formula	case	theory	remark	spin density integrated over the atom's Voronoi cell [electrons]
diamond cubic Si	point defect Cd_i, charge +1, spin 1/2, about Td symmetry, nucleus: Si with 4 Si at 2.35 to 2.46 Å and 1 Cd at 2.80 Å, 2.8 Å from the atom with the most spin, mean of 6 alike	DD-PBE0 on HSE06 geometries	this charge is never the stable one; probably depends on the cell's size	0.013
4H-SiC	O_C-P_Si associate, 4H polytype, charge +2, spin 1/2, on the hexagonal site of C and the quasi-cubic site of Si, about Cs symmetry, nucleus: Si with 4 C at 1.86 to 1.91 Å, 2.9 Å from the atom with the most spin, mean of 2 alike	PBEsol on HSE06 geometries	-	0.029